Relaxed structures from a DFT study of a P vacancy near the interface of pseudomorphic In0.5Ga0.5As on InP(001)

They can include metastable forms and reference structures, such as a clean host or a free molecule. Learned potentials proposed many of the starting structures, and made any amorphous part.

A periodic cell (As112Ga48In144P79, charge +2, net moment 1 μB), relaxed in HSE06:
383
Lattice="11.8138 11.8138 0 -11.8138 11.8138 0 0 0 35.5036" pbc="T T T"
As -1.537 1.567 0.749
As -7.444 7.474 0.748
As -7.443 13.381 0.748
As -4.373 16.152 0.749
As -1.536 19.288 0.748
As 1.533 22.057 0.747
As 1.532 4.336 0.751
As -1.538 7.473 0.751
As 4.371 7.474 0.751
As -4.375 10.244 0.751
As 1.533 10.245 0.753
As 7.441 10.245 0.751
As -1.537 13.381 0.751
As 4.371 13.382 0.752
As 1.534 16.153 0.751
As 7.44 16.151 0.75
Ga -2.955 2.952 2.235
Ga 2.953 2.952 2.235
In -5.909 5.907 2.186
In -0.001 5.906 2.187
In 5.907 5.906 2.187
Ga -2.955 8.86 2.237
Ga 2.953 8.859 2.238
Ga 8.86 8.859 2.236
In -5.909 11.814 2.186
In -0.002 11.814 2.188
In 5.906 11.813 2.187
In 11.813 11.812 2.184
Ga -2.955 14.767 2.236
Ga 2.952 14.767 2.237
In -0.002 17.721 2.186
Ga 2.952 20.673 2.234
As -1.599 4.452 3.675
As 4.309 4.452 3.675
As -4.311 7.36 3.675
As 1.596 7.359 3.676
As -7.506 10.36 3.674
As -1.599 10.36 3.676
As 4.309 10.36 3.676
As 10.216 10.36 3.675
As -10.218 13.266 3.674
As -4.311 13.267 3.675
As 1.596 13.267 3.676
As 7.503 13.267 3.675
As -1.598 16.267 3.675
As 4.308 16.267 3.675
As -4.31 19.174 3.675
As 1.596 19.174 3.675
In -0.001 2.953 5.12
In -5.908 8.861 5.121
In -0.001 8.86 5.122
In 5.907 8.86 5.122
In -5.908 14.767 5.122
In -0.001 14.768 5.122
In 5.906 14.767 5.121
In -0.001 20.674 5.121
Ga -2.955 5.907 5.163
Ga 2.953 5.906 5.164
Ga -8.861 11.813 5.163
Ga -2.955 11.814 5.164
Ga 2.953 11.814 5.164
Ga 8.86 11.813 5.163
Ga -2.954 17.721 5.164
Ga 2.952 17.721 5.163
As -4.323 4.422 6.61
As 1.584 4.422 6.609
As -1.585 7.392 6.61
As 4.322 7.391 6.61
As -10.23 10.329 6.61
As -4.324 10.329 6.61
As 1.583 10.329 6.61
As 7.491 10.329 6.61
As -7.492 13.298 6.61
As -1.585 13.299 6.61
As 4.322 13.299 6.61
As 10.229 13.298 6.61
As -4.323 16.236 6.61
As 1.583 16.237 6.61
As -1.585 19.206 6.61
As 4.322 19.206 6.61
In 0 0 8.076
Ga -2.954 2.954 8.077
Ga 2.953 2.953 8.077
In -5.907 5.908 8.076
In 0 5.907 8.075
In 5.907 5.907 8.076
Ga -8.861 8.861 8.078
Ga -2.954 8.861 8.076
Ga 2.953 8.861 8.077
Ga 8.861 8.861 8.078
In -5.908 11.814 8.076
In 0 11.815 8.076
In 5.907 11.815 8.076
Ga -2.954 14.768 8.078
Ga 2.953 14.769 8.077
In 0 17.722 8.077
As -1.592 4.431 9.545
As 4.315 4.431 9.545
As -4.316 7.384 9.545
As 1.591 7.383 9.545
As -7.499 10.339 9.546
As -1.592 10.338 9.545
As 4.315 10.338 9.545
As 10.223 10.338 9.547
As -10.222 13.29 9.546
As -4.316 13.291 9.546
As 1.591 13.291 9.545
As 7.499 13.291 9.546
As -1.592 16.246 9.546
As 4.315 16.246 9.546
As -4.315 19.197 9.546
As 1.591 19.199 9.547
In 0 2.954 11.009
Ga -2.954 5.908 11.009
Ga 2.953 5.908 11.009
In -5.907 8.861 11.009
In -0.001 8.861 11.007
In 5.907 8.862 11.009
Ga -8.861 11.815 11.012
Ga -2.954 11.815 11.009
Ga 2.954 11.816 11.008
Ga 8.861 11.816 11.011
In -5.908 14.768 11.01
In 0 14.769 11.009
In 5.908 14.77 11.009
Ga -2.953 17.722 11.011
Ga 2.954 17.723 11.011
In 0.001 20.677 11.012
As -4.322 4.439 12.482
As 1.585 4.438 12.48
As -1.584 7.378 12.48
As 4.323 7.377 12.48
As -10.229 10.347 12.485
As -4.323 10.346 12.481
As 1.584 10.345 12.479
As 7.492 10.345 12.48
As -7.491 13.285 12.483
As -1.585 13.285 12.48
As 4.323 13.285 12.48
As 10.23 13.285 12.483
As -4.323 16.252 12.481
As 1.584 16.253 12.48
As -1.584 19.192 12.482
As 4.323 19.192 12.483
Ga -2.952 2.957 13.925
Ga 2.953 2.955 13.926
Ga -8.858 8.863 13.927
Ga -2.955 8.861 13.922
Ga 2.954 8.862 13.92
Ga 8.861 8.863 13.925
Ga -2.954 14.768 13.924
Ga 2.956 14.772 13.921
In 0.001 0.004 13.968
In -5.905 5.91 13.966
In -0.001 5.907 13.962
In 5.906 5.908 13.965
In -5.907 11.815 13.966
In 0 11.816 13.961
In 5.91 11.817 13.961
In 0.001 17.723 13.966
As -1.595 4.411 15.419
As 4.31 4.409 15.418
As -4.308 7.409 15.419
As 1.599 7.406 15.412
As -7.502 10.317 15.42
As -1.599 10.318 15.412
As 4.312 10.316 15.412
As 10.217 10.316 15.418
As -10.216 13.317 15.421
As -4.31 13.315 15.417
As 1.597 13.317 15.412
As 7.505 13.315 15.416
As -1.599 16.224 15.416
As 4.31 16.224 15.417
As -4.308 19.219 15.416
As 1.597 19.223 15.417
Ga 2.96 11.822 16.839
In -0.001 2.957 16.907
Ga -2.954 5.908 16.854
Ga 2.952 5.907 16.851
In -5.905 8.862 16.906
In -0.005 8.857 16.888
In 5.907 8.861 16.896
Ga -8.861 11.815 16.856
Ga -2.955 11.814 16.851
Ga 8.865 11.821 16.852
In -5.908 14.768 16.904
In 0 14.77 16.896
In 5.912 14.774 16.899
Ga -2.953 17.722 16.856
Ga 2.959 17.728 16.851
In 0.001 20.677 16.904
As -4.37 4.525 18.346
As 1.541 4.525 18.349
As -1.531 7.298 18.346
As 4.378 7.288 18.34
As -10.279 10.43 18.342
As -4.371 10.436 18.349
As 1.536 10.431 18.322
As 7.451 10.419 18.337
As -7.442 13.201 18.343
As -1.541 13.208 18.339
As 4.373 13.202 18.341
As 10.281 13.201 18.347
As -4.373 16.336 18.344
As 1.524 16.348 18.336
As -1.535 19.108 18.343
As 4.373 19.11 18.346
In -2.95 2.958 19.892
In -5.904 5.913 19.939
In -0.008 5.901 19.939
In -8.863 8.865 19.894
In -2.963 8.853 19.89
In 2.946 8.862 19.857
In -11.811 11.813 19.942
In -5.916 11.813 19.945
In -0.001 11.809 19.906
In 5.935 11.828 19.918
In -8.862 14.76 19.897
In -2.958 14.77 19.897
In 2.968 14.8 19.867
In -5.906 17.718 19.944
In -0.001 17.731 19.946
In -2.945 20.675 19.899
P 1.472 1.495 21.401
P -1.467 4.41 21.408
P -4.436 7.41 21.407
P 1.499 7.41 21.406
P 7.379 7.404 21.398
P -7.382 10.317 21.401
P -1.469 10.345 21.403
P 4.455 10.285 21.383
P -4.441 13.315 21.398
P 1.438 13.336 21.378
P 7.382 13.313 21.404
P -7.376 16.219 21.398
P -1.474 16.227 21.398
P 4.436 16.228 21.403
P 1.47 19.225 21.4
P -1.466 22.129 21.4
In 3.146 12.01 22.644
In -2.963 5.898 22.846
In -0.098 8.765 22.806
In 8.878 11.819 22.85
In 2.957 17.739 22.85
In -0.002 2.94 22.89
In 2.945 5.869 22.858
In -5.921 8.86 22.891
In 5.947 8.867 22.903
In -8.865 11.81 22.858
In -2.992 11.808 22.857
In -5.916 14.759 22.896
In 0.005 14.809 22.902
In 5.929 14.791 22.882
In -2.948 17.728 22.858
In 0.004 20.679 22.896
P 4.439 7.361 24.321
P -1.497 13.297 24.319
P -4.426 16.25 24.339
P -4.421 4.442 24.366
P 1.482 4.419 24.354
P -1.487 7.372 24.381
P -10.332 10.345 24.354
P -4.443 10.345 24.354
P 7.412 10.345 24.352
P -7.393 13.28 24.352
P 4.434 13.294 24.377
P 10.334 13.281 24.356
P 1.482 16.274 24.352
P -1.48 19.193 24.35
P 4.422 19.194 24.355
In -0.004 5.866 25.823
In -8.865 8.864 25.829
In -2.994 8.857 25.823
In -11.811 11.81 25.83
In -5.922 11.815 25.835
In 5.942 11.805 25.819
In -8.86 14.751 25.835
In -2.973 14.785 25.841
In 2.944 14.804 25.82
In 8.864 14.758 25.828
In -5.888 17.7 25.843
In -0.004 17.737 25.836
In 5.897 17.725 25.829
In -2.937 20.671 25.836
In 3.115 8.67 26.002
In -0.18 11.966 25.988
P 1.473 1.472 27.305
P -1.482 4.423 27.307
P -4.439 7.379 27.307
P 1.438 7.36 27.322
P 7.384 7.384 27.299
P -7.387 10.336 27.304
P -1.495 10.3 27.318
P 4.434 10.362 27.304
P -4.434 13.288 27.299
P 1.5 13.29 27.301
P 7.38 13.289 27.303
P -7.385 16.24 27.299
P -1.475 16.245 27.298
P 4.429 16.242 27.303
P 1.475 19.201 27.304
P -1.472 22.151 27.304
In -0.002 2.943 28.781
In -2.959 5.902 28.782
In 2.964 5.879 28.806
In 5.923 8.848 28.797
In -5.918 8.86 28.781
In 0.002 8.862 28.823
In -8.864 11.811 28.784
In -2.978 11.824 28.803
In 2.944 11.805 28.816
In 8.864 11.812 28.78
In -5.908 14.765 28.787
In -0.012 14.781 28.794
In 5.905 14.766 28.78
In -2.954 17.72 28.787
In 2.951 17.726 28.78
In 0.001 20.676 28.784
P 7.388 10.335 30.25
P -7.39 13.296 30.248
P -1.482 13.294 30.249
P 4.424 13.297 30.25
P -4.426 16.236 30.248
P 1.486 16.235 30.248
P 7.385 16.234 30.248
P -1.483 19.204 30.247
P 1.472 4.415 30.256
P -1.489 7.384 30.255
P 4.421 7.391 30.25
P -4.431 10.321 30.254
P 1.48 10.328 30.272
P 10.328 13.296 30.25
P 4.422 19.202 30.25
P 1.481 22.143 30.252
In -0.003 5.904 31.719
In -5.912 11.815 31.713
In -0.008 11.818 31.728
In 5.905 11.812 31.716
In 11.812 11.812 31.71
In 8.858 14.765 31.747
In -5.905 17.717 31.714
In -0.004 17.72 31.71
In 5.904 17.719 31.71
In -2.954 20.67 31.748
In 2.951 20.673 31.747
In -2.957 8.858 31.756
In 2.958 8.852 31.766
In -8.859 14.761 31.752
In -2.957 14.769 31.751
In 2.951 14.766 31.753
P -1.476 4.448 33.199
P 4.434 4.451 33.197
P -4.439 7.359 33.199
P 1.468 7.359 33.204
P -7.379 10.356 33.197
P -1.475 10.355 33.203
P 4.436 10.358 33.203
P 10.339 10.357 33.196
P -10.346 13.267 33.198
P -4.437 13.268 33.197
P 1.47 13.27 33.203
P 7.375 13.269 33.198
P -1.471 16.263 33.197
P 4.435 16.263 33.197
P -4.438 19.176 33.197
P 1.469 19.173 33.196
In -0.002 2.952 34.655
In -2.956 5.905 34.704
In 2.954 5.903 34.706
In -5.909 8.859 34.655
In -0.002 8.859 34.661
In 5.908 8.858 34.659
In -8.862 11.812 34.701
In -2.958 11.814 34.706
In 2.952 11.813 34.708
In 8.859 11.812 34.701
In -5.908 14.767 34.655
In -0.003 14.769 34.659
In 5.905 14.766 34.656
In -2.955 17.72 34.702
In 2.951 17.719 34.701
In -0.002 20.672 34.652

A periodic cell (As112Ga48In144P79, charge +1), relaxed in HSE06:
383
Lattice="11.8138 11.8138 0 -11.8138 11.8138 0 0 0 35.5036" pbc="T T T"
As -1.54 1.56 0.739
As 1.533 4.332 0.743
As -7.447 7.465 0.738
As -1.539 7.468 0.744
As 4.371 7.469 0.745
As -4.375 10.238 0.743
As 1.533 10.239 0.746
As 7.441 10.239 0.744
As -7.441 13.374 0.738
As -1.536 13.375 0.745
As 4.369 13.375 0.745
As -4.37 16.145 0.74
As 1.533 16.145 0.744
As 7.436 16.144 0.74
As -1.535 19.28 0.739
As 1.533 22.045 0.731
In -0.001 5.902 2.18
Ga -2.956 8.856 2.23
Ga 2.953 8.856 2.231
In -5.908 11.809 2.179
In -0.001 11.81 2.183
In 5.906 11.809 2.18
Ga -8.86 14.761 2.226
Ga -2.953 14.762 2.23
Ga 2.951 14.763 2.231
Ga 8.858 14.761 2.226
In -5.905 17.714 2.178
In 0 17.715 2.179
In 5.904 17.715 2.177
Ga -2.952 20.668 2.227
Ga 2.951 20.667 2.224
In 0 23.618 2.17
As -1.6 4.449 3.669
As 4.309 4.449 3.669
As -4.314 7.356 3.67
As 1.595 7.357 3.672
As -7.508 10.356 3.668
As -1.6 10.357 3.673
As 4.309 10.357 3.673
As 10.217 10.356 3.668
As -10.219 13.26 3.665
As -4.312 13.264 3.671
As 1.595 13.265 3.675
As 7.503 13.264 3.671
As -1.598 16.264 3.673
As 4.307 16.265 3.673
As -4.31 19.171 3.671
As 1.595 19.171 3.671
In 0 2.949 5.115
In -5.909 8.859 5.118
In -0.001 8.859 5.119
In 5.908 8.859 5.119
In -5.908 14.766 5.119
In -0.001 14.768 5.122
In 5.906 14.766 5.119
In 0 20.673 5.119
Ga -2.955 5.905 5.159
Ga 2.953 5.904 5.16
Ga -8.862 11.811 5.158
Ga -2.955 11.813 5.162
Ga 2.953 11.813 5.163
Ga 8.861 11.812 5.159
Ga -2.953 17.72 5.162
Ga 2.952 17.72 5.162
As -4.324 4.423 6.61
As 1.582 4.421 6.607
As -1.587 7.392 6.609
As 4.322 7.391 6.609
As -10.231 10.33 6.61
As -4.326 10.33 6.61
As 1.582 10.33 6.61
As 7.491 10.33 6.61
As -7.494 13.298 6.608
As -1.587 13.3 6.611
As 4.322 13.3 6.611
As 10.229 13.298 6.609
As -4.325 16.237 6.61
As 1.582 16.239 6.614
As -1.585 19.206 6.611
As 4.32 19.207 6.612
In 0 0.003 8.079
Ga -2.953 2.956 8.078
Ga 2.952 2.955 8.078
In -5.907 5.91 8.079
In 0 5.908 8.076
In 5.906 5.909 8.079
Ga -8.862 8.864 8.082
Ga -2.955 8.863 8.078
Ga 2.953 8.862 8.078
Ga 8.861 8.863 8.082
In -5.909 11.817 8.079
In -0.001 11.817 8.079
In 5.908 11.817 8.079
Ga -2.955 14.77 8.081
Ga 2.954 14.771 8.081
In 0 17.726 8.084
As -1.592 4.435 9.548
As 4.313 4.434 9.548
As -4.317 7.388 9.549
As 1.59 7.387 9.546
As -1.594 10.342 9.548
As 4.314 10.341 9.548
As -10.224 13.295 9.55
As 1.59 13.295 9.549
As -4.317 19.201 9.55
As -7.501 10.344 9.553
As 10.223 10.342 9.553
As -4.319 13.295 9.551
As 7.499 13.295 9.55
As -1.595 16.25 9.552
As 4.315 16.25 9.552
As 1.59 19.205 9.556
In 0 2.961 11.017
Ga -2.953 5.914 11.016
Ga 2.952 5.913 11.015
In -5.907 8.867 11.017
In -0.001 8.866 11.014
In 5.906 8.867 11.016
Ga -8.862 11.823 11.022
Ga -2.955 11.82 11.016
Ga 2.954 11.82 11.015
Ga 8.862 11.822 11.019
In -5.91 14.774 11.019
In -0.001 14.774 11.017
In 5.91 14.776 11.019
Ga -2.956 17.727 11.021
Ga 2.955 17.729 11.02
In 0.001 20.685 11.027
As -4.32 4.447 12.491
As 1.582 4.447 12.489
As -1.585 7.385 12.487
As 4.32 7.384 12.487
As -10.23 10.36 12.5
As -4.324 10.353 12.489
As 1.582 10.352 12.486
As 7.49 10.352 12.488
As -7.496 13.295 12.495
As -1.587 13.292 12.487
As 4.323 13.291 12.487
As 10.23 13.294 12.491
As -4.328 16.26 12.492
As 1.583 16.259 12.489
As -1.588 19.199 12.493
As 4.324 19.199 12.492
Ga -2.947 2.968 13.94
Ga 2.949 2.968 13.943
Ga -8.855 8.873 13.941
Ga -2.953 8.871 13.935
Ga 2.951 8.868 13.932
Ga 8.856 8.872 13.939
Ga -2.957 14.775 13.936
Ga 2.956 14.777 13.933
In 0.002 0.023 13.99
In -5.9 5.921 13.981
In 0.001 5.92 13.976
In 5.9 5.917 13.981
In -5.909 11.823 13.977
In -0.002 11.822 13.973
In 5.909 11.825 13.975
In -0.001 17.729 13.977
As -1.592 4.425 15.434
As 4.299 4.425 15.437
As -4.303 7.421 15.434
As 1.596 7.42 15.428
As -7.499 10.327 15.436
As -1.6 10.328 15.425
As 4.308 10.325 15.422
As 10.217 10.326 15.428
As -10.223 13.345 15.446
As -4.314 13.324 15.428
As 1.597 13.323 15.422
As 7.507 13.325 15.425
As -1.602 16.231 15.425
As 4.313 16.231 15.424
As -4.318 19.233 15.431
As 1.597 19.231 15.424
Ga -2.943 5.926 16.878
Ga 2.943 5.925 16.883
In -5.893 8.878 16.929
In -0.003 8.875 16.913
In 5.894 8.872 16.921
Ga -8.863 11.83 16.867
Ga -2.959 11.823 16.869
Ga 2.954 11.825 16.86
Ga 8.869 11.834 16.866
In -5.914 14.778 16.916
In -0.004 14.773 16.91
In 5.917 14.785 16.912
Ga -2.96 17.731 16.866
Ga 2.961 17.737 16.86
In 0 20.684 16.917
In 0.007 3.001 16.95
As 7.453 10.43 18.346
As 4.377 13.21 18.347
As 1.525 16.357 18.338
As -4.365 4.537 18.355
As 1.519 4.592 18.412
As -1.525 7.318 18.372
As 4.355 7.315 18.372
As -10.277 10.437 18.351
As -4.355 10.44 18.377
As 1.535 10.444 18.35
As -7.452 13.218 18.355
As -1.542 13.214 18.352
As 10.286 13.217 18.357
As -4.381 16.35 18.352
As -1.536 19.112 18.35
As 4.377 19.118 18.352
In -2.932 2.985 19.908
In 2.943 2.974 19.909
In -8.861 8.868 19.905
In -2.925 8.878 19.946
In 2.907 8.86 19.924
In -5.922 11.823 19.949
In -0.029 11.798 19.941
In 5.941 11.842 19.93
In -2.969 14.777 19.904
In 2.969 14.81 19.872
In -2.946 20.678 19.909
In 0.006 0.009 19.951
In -5.895 5.928 19.953
In 5.895 5.916 19.955
In 0.009 6.016 20.047
In -0.004 17.73 19.956
P 1.471 1.507 21.408
P -1.456 4.44 21.423
P 4.415 4.438 21.417
P -4.432 7.422 21.417
P 7.377 7.408 21.407
P -7.381 10.32 21.407
P 4.459 10.301 21.393
P -4.464 13.333 21.397
P 7.396 13.328 21.406
P 1.434 13.353 21.369
P -1.475 16.224 21.402
P 4.443 16.235 21.404
P 1.471 19.222 21.404
P -1.461 22.133 21.403
P -1.438 10.332 21.467
P 1.423 7.575 21.567
In 3.16 12.052 22.627
In 2.908 5.931 22.848
In -2.98 11.838 22.839
In 0.004 2.961 22.901
In -2.924 5.954 22.867
In -5.911 8.872 22.906
In 5.948 8.878 22.913
In -8.864 11.817 22.86
In 8.887 11.828 22.852
In -5.93 14.779 22.9
In -0.027 14.78 22.921
In 5.947 14.809 22.886
In -2.952 17.721 22.861
In 2.953 17.729 22.86
In 0.006 20.677 22.899
In 0.091 9.175 23.211
P 4.452 7.359 24.329
P -1.453 13.227 24.341
P -4.403 16.225 24.347
P 1.484 16.249 24.346
P -1.474 19.185 24.348
P -1.474 1.476 24.358
P 1.484 4.442 24.36
P -4.401 4.465 24.36
P -1.45 7.436 24.362
P -10.33 10.344 24.354
P -4.42 10.345 24.353
P 7.428 10.345 24.353
P -7.393 13.282 24.354
P 4.452 13.303 24.372
P 4.421 19.191 24.352
In 0.077 11.506 25.532
In -2.952 2.953 25.827
In -0.031 5.893 25.803
In -2.982 8.833 25.846
In -11.808 11.812 25.827
In -5.911 11.803 25.82
In 5.947 11.799 25.81
In -2.926 14.721 25.821
In 2.908 14.744 25.836
In -8.862 14.76 25.827
In -5.869 17.682 25.838
In 0.003 17.715 25.825
In 5.884 17.708 25.825
In -2.928 20.662 25.835
In 2.95 20.671 25.828
In 3.144 8.626 26.047
P 1.424 13.126 27.14
P -1.454 10.317 27.247
P 1.476 1.474 27.301
P -1.481 4.427 27.304
P 1.434 7.344 27.333
P -4.46 7.361 27.307
P -7.386 10.332 27.298
P 4.447 10.354 27.304
P -4.429 13.275 27.289
P 7.38 13.287 27.297
P -7.377 16.234 27.298
P -1.464 16.217 27.28
P 4.411 16.214 27.287
P -4.416 19.184 27.297
P 1.476 19.189 27.297
P -1.467 22.148 27.302
In -2.932 11.797 28.739
In 0.007 14.667 28.683
In -0.004 2.944 28.771
In -2.969 5.897 28.776
In 2.967 5.868 28.803
In 5.933 8.835 28.79
In -5.921 8.851 28.776
In -0.031 8.875 28.787
In -8.86 11.807 28.774
In 2.908 11.816 28.755
In 8.865 11.808 28.771
In -5.897 14.75 28.772
In 5.893 14.757 28.771
In -2.936 17.692 28.77
In 2.944 17.699 28.768
In 0.006 20.665 28.774
P -1.49 7.377 30.244
P 4.428 7.381 30.246
P -4.412 10.318 30.222
P 1.48 10.316 30.245
P 7.393 10.326 30.243
P -7.384 13.288 30.241
P -1.473 13.271 30.224
P 4.406 13.275 30.223
P 10.329 13.292 30.244
P -4.419 16.223 30.239
P 1.467 16.17 30.186
P 7.378 16.221 30.242
P -1.477 19.187 30.236
P 4.413 19.185 30.24
P 1.483 22.136 30.244
P 1.475 4.406 30.255
In -0.005 5.901 31.706
In -2.961 8.851 31.737
In 2.952 8.85 31.744
In -5.895 11.799 31.688
In -0.003 11.801 31.704
In 5.893 11.802 31.694
In -2.942 14.748 31.724
In -8.854 14.751 31.743
In 2.943 14.751 31.724
In 8.853 14.758 31.738
In -5.898 17.705 31.702
In 0.006 17.675 31.667
In 5.899 17.709 31.699
In -2.947 20.656 31.735
In 2.95 20.659 31.736
In 0 23.618 31.698
P -1.476 4.442 33.191
P 4.439 4.443 33.191
P -4.442 7.351 33.188
P 1.469 7.353 33.194
P -7.374 10.347 33.181
P -1.474 10.346 33.191
P 4.434 10.348 33.193
P 10.341 10.347 33.186
P -10.344 13.259 33.191
P -4.43 13.257 33.182
P 1.469 13.257 33.19
P 7.368 13.257 33.184
P -1.467 16.248 33.181
P 4.426 16.248 33.181
P 1.464 19.146 33.17
P -4.434 19.167 33.19
In -0.001 2.946 34.645
In -5.91 8.852 34.644
In -0.002 8.853 34.649
In 5.908 8.851 34.647
In -5.901 14.755 34.641
In 0 14.756 34.646
In 5.9 14.757 34.641
In 0 20.652 34.631
In -2.958 5.9 34.692
In 2.955 5.898 34.694
In -8.856 11.802 34.686
In -2.954 11.805 34.693
In 2.951 11.806 34.695
In 8.856 11.804 34.686
In -2.948 17.707 34.686
In 2.949 17.708 34.685
